Simulation summary

## clean (111) surface of iridium, surface Ir atom (bonded to H and 9 Ir, and to Si of the adsorbate; 0.1 Å above the adsorbate-free surface's top heavy atom; one of 3 alike) beside the adsorbed product of the step SiH3* → SiH2* + H* (earlier: SiH4 dissociates at its bond to H), surface coverage 0.98 nm⁻²
r²SCAN ΔSCF on r²SCAN+rVV10 geometries results
remark: its lab check passed, but had no case like this; one H had left the Si atom beforehand, which the equation doesn't show; the product may have lower forms
Ir 4f7/2 binding energy (referenced to the Fermi level, calibrated to one measured line): 60.50 eV
iridium 4f7/2 core-electron binding energy shift (ΔCEBE) from the same level in the substrate: -0.31 eV
initial-state contribution to the Ir 4f7/2 core-level shift relative to the substrate peak: -0.49 eV
Ir 4f7/2 core-level shift from the substrate line (final-state part only): 0.18 eV